Simulation summary

PET-OMAD-S (machine-learned potential) predicts that Co₂HfSi₂ (I4/mmm) has a Voigt–Reuss–Hill shear modulus of 103.6 GPa, a Young's modulus E in the Hill approximation of 262.7 GPa, a stiffness matrix element C11 of 291.5 GPa, a stiffness matrix element C12 of 138.7 GPa, a stiffness matrix element C13 of 129.3 GPa and a stiffness matrix element C33 of 323.5 GPa. DFT-PBEsol gives CdZnSe₂ (P3m1) a Voigt–Reuss–Hill shear modulus of 19.55 GPa, a Young's modulus E in the Hill approximation of 52.54 GPa, a stiffness matrix element C11 of 80.33 GPa, a stiffness matrix element C12 of 43.65 GPa and a stiffness matrix element C13 of 38.30 GPa. PBEsol+D3(BJ) predicts that NaCl-type magnesium selenide has a Voigt–Reuss–Hill shear modulus of 50.89 GPa, a Young's modulus E in the Hill approximation of 123.5 GPa, a stiffness matrix element C11 of 155.4 GPa, a stiffness matrix element C44 of 44.25 GPa and a polycrystalline shear wave velocity of 3.436 km s⁻¹. PET-OMAD-S (machine-learned potential) predicts that BSb (F-43m) has a Voigt–Reuss–Hill shear modulus of 70.89 GPa, a Young's modulus E in the Hill approximation of 171.7 GPa, a highest Γ-point phonon frequency of the simulation cell of 608.5 cm-1, a Hill-averaged Poisson ratio of 0.211, a v_L (polycrystal) of 5.597 km s⁻¹ and a polycrystalline shear wave velocity of 3.387 km s⁻¹. DFT-PBEsol gives SrCdO2 (P4/mmm) a Voigt–Reuss–Hill shear modulus of 58.87 GPa, a Young's modulus E in the Hill approximation of 150.2 GPa, a highest Γ-point phonon frequency of the simulation cell of 407.1 cm-1, an alloy formation enthalpy from the Fm3̄m parent compounds CdO and SrO of 35.47 meV atom⁻¹, a Hill-averaged Poisson ratio of 0.276 and a v_L (polycrystal) of 5.429 km s⁻¹. DFT-PBEsol predicts that B1 sodium hydride has a Voigt–Reuss–Hill shear modulus of 20.40 GPa, a Young's modulus E in the Hill approximation of 47.72 GPa, a stiffness matrix element C11 of 47.67 GPa, a stiffness matrix element C12 of 12.30 GPa, a stiffness matrix element C44 of 22.43 GPa and a highest Γ-point phonon frequency of the simulation cell of 839.9 cm-1. PET-MAD-S 1.6 (machine-learned potential) predicts that RuWN (P4/nmm) has a Voigt–Reuss–Hill shear modulus of 119.9 GPa, a Young's modulus E in the Hill approximation of 321.5 GPa, a stiffness matrix element C11 of 642.6 GPa, a stiffness matrix element C12 of 238.1 GPa, a stiffness matrix element C13 of 221.1 GPa and a stiffness matrix element C33 of 440.5 GPa. PET-OMAD-S (machine-learned potential) predicts that Cu₄I₃Cl (P4̄3m) has a Voigt–Reuss–Hill shear modulus of 16.18 GPa, a Young's modulus E in the Hill approximation of 43.81 GPa, a highest Γ-point phonon frequency of the simulation cell of 197.1 cm-1, an alloy formation enthalpy from the F4̄3m parent compounds CuI and CuCl of 20.93 meV atom⁻¹, a Hill-averaged Poisson ratio of 0.354 and a v_L (polycrystal) of 3.539 km s⁻¹. PET-OMAD-S (machine-learned potential) gives lonsdaleite germanium (under 3 GPa pressure) a Voigt–Reuss–Hill shear modulus of 42.33 GPa, a Young's modulus E in the Hill approximation of 107.8 GPa, a stiffness matrix element C11 of 137.6 GPa, a stiffness matrix element C12 of 51.67 GPa, a stiffness matrix element C13 of 43.21 GPa and a stiffness matrix element C33 of 161.0 GPa. Experiment gives Ge (Fd-3m) at ambient pressure a shear modulus of 56.4 GPa (treated as isotropic solid) and a Young's modulus of 133 GPa (single crystal, 298 K, whisker, along its axis). DFT-PBEsol gives delafossite copper scandium oxide (R3̄m) a Voigt–Reuss–Hill shear modulus of 47.10 GPa, a Young's modulus E in the Hill approximation of 127.9 GPa, a stiffness matrix element C11 of 218.5 GPa, a stiffness matrix element C12 of 72.30 GPa and a stiffness matrix element C13 of 109.6 GPa. PET-OMAD-S (machine-learned potential) gives CaHg (R3̄m) a Voigt–Reuss–Hill shear modulus of 22.11 GPa, a Young's modulus E in the Hill approximation of 55.79 GPa, a stiffness matrix element C11 of 60.46 GPa, a stiffness matrix element C12 of 28.28 GPa, a stiffness matrix element C44 of 27.36 GPa and a Hill-averaged Poisson ratio of 0.262. SevenNet-0 (machine-learned potential) predicts that HfTiCN (P4/mmm) has a Voigt–Reuss–Hill shear modulus of 144.9 GPa, a Young's modulus E in the Hill approximation of 368.8 GPa, a stiffness matrix element C11 of 511.9 GPa, a stiffness matrix element C12 of 276.5 GPa, a stiffness matrix element C13 of 101.2 GPa and a stiffness matrix element C33 of 483.9 GPa. DFT-PBEsol gives Al₂PSb (P4̄m2) a Voigt–Reuss–Hill shear modulus of 35.98 GPa, a Young's modulus E in the Hill approximation of 91.65 GPa, a stiffness matrix element C11 of 123.6 GPa, a stiffness matrix element C12 of 28.77 GPa and a stiffness matrix element C13 of 50.52 GPa. DFT-PBEsol predicts that GeC (R-3m) (+1.2% biaxial strain in the (0001) plane) has a Voigt–Reuss–Hill shear modulus of 129.2 GPa, a Young's modulus E in the Hill approximation of 300.2 GPa, a stiffness matrix element C11 of 350.6 GPa, a stiffness matrix element C12 of 53.64 GPa and a stiffness matrix element C13 of 30.62 GPa. DFT-PBEsol predicts that layered LiRhO2 (R-3m) has a Voigt–Reuss–Hill shear modulus of 51.34 GPa, a Young's modulus E in the Hill approximation of 136.3 GPa, a stiffness matrix element C11 of 261.1 GPa, a stiffness matrix element C12 of 122.7 GPa and a stiffness matrix element C13 of 76.74 GPa. PET-OMAD-S (machine-learned potential) gives RuSiO4 (I41md) a Voigt–Reuss–Hill shear modulus of 137.8 GPa, a Young's modulus E in the Hill approximation of 354.1 GPa, a highest Γ-point phonon frequency of the simulation cell of 841.9 cm-1, an alloy formation enthalpy from the P42/mnm parent compounds SiO₂ and RuO₂ of 100.8 meV atom⁻¹, a Hill-averaged Poisson ratio of 0.285 and a v_L (polycrystal) of 8.841 km s⁻¹.